Calculated properties

- TiZr3O8 in Amm2, #38, [100] axis strained uniaxially by -1.5%: PBE cell parameter a 3.528 Å, unit-cell edge length b 7.198 Å, c-axis lattice parameter 10.61 Å, crystal density 5.543 g/cm3, mean nearest-neighbour (NN) spacing 2.011 Å, minimum first-shell coordination distance d_min of O 1.949 Å
- TaBiSe4, isolated sheet, uniaxial ΔL/L0 = -0.5% along the in-plane direction orthogonal to a shortest lattice vector: MS2 vacuum work function 5.63 eV
- YbSe (ytterbium monoselenide) in Fm-3m, #225, lattice parameters set to YbS values: r2SCAN0 calculated Eg 1.28 eV [experiment: unstrained YbSe (Fm-3m): optical gap 1.5 eV (optical absorption)]
- WTiTe8 in P422, #89: PBE atomic volume 29.8 A^3/atom
- W3MoSe8, sheet, on the lattice of W3MoS8: PW91 ionisation energy 5.06 eV
- rutile tin dioxide, ε_biax = -1.6% in the (001) plane: rigid-ion Morse (force field) (remark: without LO-TO splitting) ω_max(Γ) 895 1/cm [experiment: unstrained SnO2 (rutile, P42/mnm): highest zone-centre phonon 776 cm⁻¹ (single crystal, B2g, Raman)]
- MoWO5 in Amm2, #38, ε_biax = -1.5% in the (100) plane: PBE cell parameter a 3.818 Å, unit-cell edge length b 3.721 Å, c-axis lattice parameter 12.88 Å, crystal density 6.530 g/cm3, mean nearest-neighbour (NN) spacing 1.894 Å, minimum first-shell coordination distance d_min of Mo 1.872 Å
- ZrRh in Pm-3m: r²SCAN density of states within about 0.2 eV of the Fermi energy 0.878 states/eV per atom, average Fermi velocity 5.711 10⁵ m/s